Computed values

When CH2F2 adsorbed on bare RuAl(110) (coverage 1.00 per nm², intact) is calculated with r2SCAN+rVV10, the deformation energy of the surface is 0.01 eV, the E$_{def}$(adsorbate) is 0.01 eV, the interaction energy of the deformed adsorbate and surface is -0.36 eV, the nonlocal dispersion contribution to the adsorption energy is -0.18 eV, the ΔE$_{ZPE}$ on adsorption is 0.02 eV and the top harmonic vibrational wavenumber of the adsorbate is 3122 cm^-1. When C on N's site next to Ge on Al's site in wurtzite AlN (P63mc) (in its lowest form at each charge) is calculated with DFT-HSE06 (remark: not checked against measurements), the relaxation volume for q = +1, E$_F$ at the VBM is 4.2 Å³, the relaxation volume in charge state +1 with the Fermi level at the conduction band minimum is 11.2 Å³, the biaxial strain coefficient of the formation energy ((001) plane, tensile strain positive) in charge state +1, Fermi energy at the valence-band maximum is -26 meV/%, the minimum ∂E$_{form}$/∂ε over orientations, uniaxial tension along [100] with lateral relaxation, charge state +1, Fermi level at E$_v$ is -12 meV/% and the formation energy change per unit tensile strain under [100] uniaxial stress, highest value over orientations, q = +1, E$_F$ at the valence band maximum is -8 meV/%. When the reaction Mo(N(CH3)2)4(NH)* → Mo(N(CH3)2)4* + NH* on Mo/N-terminated β-Mo2N(001) is calculated with RPBE//rev-vdW-DF2, the activation energy from the adsorbed reactant is 1.27 eV. We ran ωB97M-V//PBE0-D3(BJ) in PySCF on the gas-phase reaction SiH3CH3 → SiH2CH3 + H (remark: not checked against measurements) and found that its ΔH$_r$(T = 298 K) is 390.8 kJ/mol. When interstitial Ga in InGaZnO4 (P2/m) (Ga and Zn ordered in rows, charge +2, spin 1/2, about Cs symmetry, nucleus: O with 1 Ga at 2.00 Å and 3 In at 2.12 to 2.21 Å, 2.12 Å from the atom with the most spin) is calculated with DFT-HSE06 (remark: this charge is never the stable one), the isotropic hyperfine parameter a for ¹⁷O is -63.4 MHz, the electron–nuclear dipolar coupling constant T for ¹⁷O (A∥ = A$_{iso}$ + 2T) is -10.2 MHz, the quadrupolar coupling constant χ of oxygen-17 is -1.78 MHz, the electric field gradient asymmetry parameter is 0.33, the Voronoi spin population of the atom is 0.065 electrons and the integrated s spin density inside the atomic PAW sphere is 0.007 electrons. We ran r2SCAN+rVV10//rev-vdW-DF2 on the (112) surface of Al$_3$Ti (I4/mmm, no. 139) (axes: 3.8 × 3.8 × 8.6 Å) (remark: not checked against measurements) and found that its surface energy is 1.80 J m⁻². When the exchange reaction WOCl$_4$(g) + Si$_2$H$_6$(g) → WH(O)Cl$_3$(g) + SiH$_3$SiH$_2$Cl(g) is calculated with ωB97M-V//ωB97X-D3(BJ) (remark: not checked against measurements), the ΔH$_r$(T = 298 K) is -15.4 kJ/mol, the free enthalpy of reaction Δ$_r$G at 100 °C and 1 bar is -28.0 kJ/mol, the free enthalpy of reaction Δ$_r$G at 200 °C and 1 bar is -31.2 kJ/mol, the free enthalpy of reaction Δ$_r$G at 300 °C and 1 bar is -34.4 kJ/mol and the free enthalpy of reaction Δ$_r$G at 400 °C and 1 bar is -37.5 kJ/mol. We ran PBE0-D3(BJ) on gaseous cyclo[CH2CHCHCH2CHCHCHCH] and found that its smallest C-H internuclear separation is 1.090 Å, its d$_{max}$(C-H) is 1.10 Å, its shortest carbon-carbon distance is 1.330 Å and its maximum C-C bond length is 1.51 Å. When the gas-phase dissociation InMe(acac)⁺ → InMe + acac⁺ (rearranged) (acac: acetylacetonato) is calculated with ωB97M-V//ωB97X-D3(BJ) (remark: not checked against measurements), the dissociation energy (T = 0 K) is 4.91 eV. We ran r2SCAN-D4//ωB97X-D3(BJ) on NiCl(PH$_3$)⁻ formation by electron attachment to gas-phase NiCl$_2$(PH$_3$) with loss of a neutral chlorine atom (remark: not checked against measurements; the double hybrid and the other functionals disagree) and found that its thermochemical threshold at 0 K is 1.58 eV. We ran harmonic transition-state theory on optB88-vdW//rev-vdW-DF2 on the reaction Ru(CH2CHCHCH2)(PhEt)* → Ru(CH2CHCHCH)(PhEt)* + H* on Ru(0001) precovered with 7.5 H per nm² (1.59 nm² cell, PhEt: ethylbenzene) (remark: the same calculation in rev-vdW-DF2 missed its lab check on clean surfaces' barriers; the barrier may be far too high, as the path may not begin at the reactant's lowest pose; may be too fast, as any rise to the separated fragments isn't counted) and found that its 200 °C forward rate constant, log10(k/s⁻¹) is 5.0, its 300 °C forward rate constant, log10(k/s⁻¹) is 6.3, its 400 °C forward rate constant, log10(k/s⁻¹) is 7.3 and its log10(s$_r$) at 300 °C, with s$_r$ the reactive sticking coefficient without blocking by the layer is 0.0. We ran scalar-relativistic r2SCAN on a pair of neutral Al and Ba atoms in vacuum (lowest-energy electronic state found) and found that its splitting between the two lowest-energy electron configurations found (R = 1.4 Å) is 0.66 eV, its splitting between the two lowest-energy electron configurations found (R = 1.5 Å) is 0.91 eV, its splitting between the two lowest-energy electron configurations found (R = 1.6 Å) is 0.98 eV, its splitting between the two lowest-energy electron configurations found (R = 1.8 Å) is 0.81 eV, its splitting between the two lowest-energy electron configurations found (R = 2 Å) is 0.53 eV and its splitting between the two lowest-energy electron configurations found (R = 2.2 Å) is 0.21 eV. When the reaction O-SiMe3* + MoO2Cl2 → O-MoO2Cl* + SiMe3Cl (inhibitor's displacement; following O-H* + SiMe3(NMe2) → O-SiMe3* + HNMe2; the grafted Si is bonded to one O of the surface) on α-cristobalite SiO2(101) with 4.9 single silanols per nm² (1.63 nm² cell) is calculated with ωB97M-V//r2SCAN+rVV10 (remark: not checked against measurements), the adsorption energy before reaction (negative if bound) is -0.69 eV, the energy change on going from the separated reactants to the separated products is 0.18 eV, the reaction energy from separated reactants to adsorbed products, before desorption is -0.41 eV and the energy needed to release the adsorbed product into the gas phase is 0.59 eV. We ran r2SCAN+rVV10 on Pca2₁ HfO$_2$ (coherent (nucleation-free) switching via the tetragonal phase, (011) film, +3% biaxial strain) (remark: the tetragonal structure is distorted) and found that its average relative displacement of anions and cations on polarization reversal is 0.496 Å and its mean effective charge of an anion over its switching displacement is -1.89 e. We ran LAK on r2SCAN geometries on an O atom (bonded to 3 In and 1 Zn; 3.14 Å from the defect) at interstitial H (charge +1; as a hydroxyl; nearest metals In at 2.5 Å, In at 2.6 Å, Zn at 2.8 Å, In at 3.1 Å and Ga at 3.3 Å) in non-crystalline In–Ga–Zn oxide with [In]:[Ga]:[Zn] = 10:1:1 (remark: such values missed their lab check; a learned potential made the glass) and found that its ¹⁷O quadrupole coupling constant (C_Q) is 2.57 MHz. Measurements on Cu (Fm-3m) find a work function of 4.4 eV (solid, thermionic emission). We ran LDA on rescaled PBEsol geometries on the (132) surface of Cu (Fm$\bar{3}$m, no. 225) (non-reconstructed, misoriented from the (111) plane) (remark: not checked against measurements) and found that its WF is 4.79 eV.